DFT results

crystal & space group & system & theory & remark & result \\
\hline
As$_{4}$GaNSb$_{4}$ & No. 82 & - & DFT-PBEsol & - & atomic volume 23.4 Å³/atom \\
LiAg3TiSe4 & P-43m & - & TM & - & directional harmonic mean hole mass ⟨1/m$_{h}$*⟩⁻¹ 0.573 m0 \\
Ir$_{2}$LaZr$_{2}$ & No. 139 & under an applied pressure of 1 GPa & DFT-r2SCAN & - & volumetric strain -0.741 % \\
AlBGa$_{3}$P$_{5}$ & No. 160 & - & DFT-HSE06 & - & atomic volume 18.7 Å³/atom \\
In$_{2}$IrMg$_{4}$Pd & No. 187 & - & HSE12s & - & atomic volume 19.5 Å³/atom \\
AgAlF$_{6}$ & No. 148 & - & DFT-HSE06 & doubtful: the result may have an error that comes from the set-up or the analysis; without LO-TO splitting & top zone-centre optical mode 660 cm^-1 \\
AgHS & No. 39 & -1.5% isotropic strain within the (100) plane & PET-OMat-S+D3(BJ) (machine-learned potential) & - & atomic volume 17.9 Å³/atom \\
Zr2NbTaN4 & Pmm2 & - & DFT-PBEsol & - & K$_{0}$ 303 GPa \\